Simulation summary

BaCeAg2Cl8 [P-1] by r²SCAN+rVV10 -> energy separation between the two highest valence bands 0.05 eV
Mg6PdSn [P4/mmm] by r²SCAN -> CIELAB lightness 88, a* coordinate in CIELAB color space 3, color parameter b* -1, CIELAB chroma C* 3